First-principles data

With PBEsol, we obtain for Rh2Al3 (I4/mmm, no. 139) an atomic volume of 14 Å3/atom.
Calculations on Cd2NH (R-3m, no. 166) with r2SCAN yield an atomic volume of 14 Å3/atom.